First-principles data

When Hf₃TaAl₂C₂ [P-3m1, trigonal] (P-3m1-type order, 0% pairs of dissimilar atoms) is calculated with PBEsol, the enthalpy of formation is -0.68 eV per atom.

We ran TASK on Li₂BaNb₂O₇ [I4/mmm, tetragonal] (using the Li₂SrNb₂O₇ cell parameters) and found that its me* is 0.46 m₀.

We ran MACE-MPA-0 (machine-learned potential) on 87R-SiC (-0.75% [1-100] uniaxial strain) and found that its ΔE vs. the undeformed cell is 0.751 meV/atom and its tension-positive uniaxial stress is -3.032 GPa.

When Pt is calculated with EAM (force field), the bulk modulus B is 284 GPa. In experiments on Pt (Fm-3m), the bulk modulus is 279 GPa.

We ran HSE06 on NaAlSiO₄ [I-4, tetragonal] (using the AgAlSiO₄ cell parameters) and found that its calculated VBM–CBM gap is 6.61 eV.

When Sr2Zn3GaSn4 [P-4m2] is calculated with PET-MAD-S 1.6 (machine-learned potential), the elastic modulus C11 is 49.02 GPa, the elastic modulus C12 is 58.33 GPa, the elastic modulus C13 is 34.88 GPa, the elastic modulus C33 is 75.69 GPa and the elastic modulus C44 is 22.69 GPa.

We ran r2SCAN+rVV10 on Ta₆W₅Ru [Immm, orthorhombic] and found that its near-Fermi-level density of states (DOS, window half-width ≈ 0.4 eV) is 0.527 states/eV per atom.

When CdAl₂O₄ [P2₁/m, monoclinic] (biaxial ε∥ = +2%, (001) plane) is calculated with DD-r2SCANH, the calculated smallest direct gap is 5.531 eV.